Computed values

Ga-Al compound Ga$_{8}$Al$_{3}$ (C2/m), neutral vacancy on the gallium sublattice (site 2 of 4), 44-atom supercell by HSE => density of states within about 0.4 eV of the Fermi level 0.336 states/eV per atom
Rh-Cu compound Rh$_{3}$Cu (C2/m), neutral vacancy on the rhodium sublattice (site 2 of 3), 32-atom supercell by HSE12s => density of states within about 0.4 eV of the Fermi level 0.776 states/eV per atom
In4HgTe3 (P2/c) by GGA-PBEsol => density of states within about 0.4 eV of the Fermi level 0.359 states/eV per atom, shear modulus (Hill average) 11.76 GPa, Young's modulus (Hill average) 32.11 GPa, Poisson's ratio (Hill average) 0.365, longitudinal speed of sound in a polycrystal 2.715 km/s, transverse speed of sound in a polycrystal 1.251 km/s
titanium oxide Ti$_{4}$O$_{5}$ (I4/m), silver on the titanium site, substitution level 1/16 by r²SCAN => density of states within about 0.4 eV of the Fermi level 0.344 states/eV per atom
La5As4Sb (Immm) by DFT-LDA => density of states within about 0.4 eV of the Fermi level 0.198 states/eV per atom
Pd-Ni-Zn compound Pd$_{2}$NiZn (Fm$\bar{3}$m), neutral nickel on the palladium site, 32-atom supercell by r²SCAN (remark: doubtful: the cells may be in different spin or electronic states, so their differences needn't come from the stated change) => density of states within about 0.4 eV of the Fermi level 0.644 states/eV per atom, spin polarisation near the Fermi level -63.05 %, net spin moment of the cell 7.883 μB, largest spin moment on one atom 0.959 μB
Ru-Cu compound RuCu$_{5}$ (C2/m), neutral carbon interstitial, 30-atom supercell by GGA-PBEsol => density of states within about 0.4 eV of the Fermi level 0.478 states/eV per atom
Ta$_{5}$TiC$_{5}$Si (Cm), neutral carbon self-interstitial, 36-atom supercell by r²SCAN => density of states within about 0.4 eV of the Fermi level 0.328 states/eV per atom